Calculated properties

Ba$_3$O$_2$ [#109], (110)-oriented surface, 5.5 Å film / HSE (remark: doubtful: it includes the strain energy of another functional's geometry) / surface energy: 0.26 J/m²
PtY$_5$Se$_4$ [#139], (100)-oriented surface, 6.0 Å film / r2SCAN+D3(BJ) (remark: doubtful: it includes the strain energy of another functional's geometry) / surface energy: 1.28 J/m²
Ta$_3$Zr$_2$Ge$_4$ [#14], (010)-oriented surface, 3.5 Å film / HSE (remark: doubtful: it includes the strain energy of another functional's geometry) / surface energy: 2.29 J/m²
La$_3$Ba [#123], (110)-oriented surface, 7.9 Å film / GGA-PBEsol / surface energy: 0.64 J/m²
CuMo$_5$Nb$_6$ [#71], (001)-oriented surface, 6.7 Å film / PET-OMat-S (machine-learned potential) / surface energy: 2.60 J/m²
In$_5$Ir$_2$Ba [#71], (100)-oriented surface, 6.5 Å film / CHGNet 0.3.0 (machine-learned potential) / surface energy: 0.46 J/m²
NiAg2Cu4 [I4mm], (100) surface, 6.9 Å film / HSE (remark: doubtful: it includes the strain energy of another functional's geometry) / surface energy: 1.28 J/m²
Bi$_2$BaLi$_4$ [#166], (10-10)-oriented surface, 7.0 Å film / r2SCAN+D3(BJ) (remark: doubtful: the cells may differ in a second way, such as a distortion that only some of them made, so their differences needn't come from the stated change) / surface energy: 0.85 J/m²
W$_4$Ta$_5$ [#139], (110)-oriented surface, 13.7 Å film / PET-OMAD-S (machine-learned potential) / surface energy: 2.91 J/m²
HgCd$_4$S$_5$ [#44], (010)-oriented surface, 10.3 Å film / PET-MAD-S 1.6 (machine-learned potential) / surface energy: 0.45 J/m²
In$_5$ZnRh$_2$ [#84], (001)-oriented surface, 10.7 Å film / vdW-DF3-opt2 (remark: doubtful: it includes the strain energy of another functional's geometry) / surface energy: 1.24 J/m²
BaRh4Sn6 [I-42m], (001) surface, 14.4 Å film / vdW-DF3-opt2 (remark: doubtful: it includes the strain energy of another functional's geometry) / surface energy: 1.07 J/m²
MoNb$_{10}$ [#12], (001)-oriented surface, 12.3 Å film / r²SCAN / surface energy: 2.52 J/m²
Mo$_2$WV$_2$ [#166], (10-11)-oriented surface, 10.8 Å film / GGA-PBEsol / surface energy: 3.51 J/m²
TlPdGd [#189], (10-10)-oriented surface, 6.7 Å film / HISS (remark: doubtful: it includes the strain energy of another functional's geometry) / surface energy: 1.26 J/m²
Zr2TiN [P63/mmc], (11-20) surface, 7.9 Å film / r2SCAN+D3(BJ)-ATM+SOC (remark: doubtful: it includes the strain energy of another functional's geometry) / surface energy: 2.22 J/m²